{"compound": "barium indium oxide (Ba3In2O6)", "space_group": "I4/mmm", "system": "Ba on the In site", "method": "r²SCAN with HSE06 band edges", "remark": "further charges may be stable", "E(+/−) - E_VBM [eV]": 0.69, "E_CBM - E(+/−) [eV]": 1.40}
{"compound": "Ag2CdSiSe4", "space_group": "I-42m", "system": "vacant Ag site", "method": "DFT-HSE06", "E(0/−) - E_VBM [eV]": 0.10, "E_CBM - E(0/−) [eV]": 1.30}